Calculated properties

Formula	System	Functional	Quadrupole coupling constant e²qQ/h of ⁷⁵As [MHz]	N↑ − N↓ in the atom's Voronoi cell [electrons]
gallium(III) arsenide (GaAs)	complex formed by interstitial hydrogen and arsenic-site nitrogen, charge 0, spin 1/2, about C3v symmetry, nucleus: As with 4 Ga at 2.45 Å, 6.08 Å from the atom with the most spin, mean of 3 alike	DD-PBE0 on HSE06 geometries	-3.18	0.020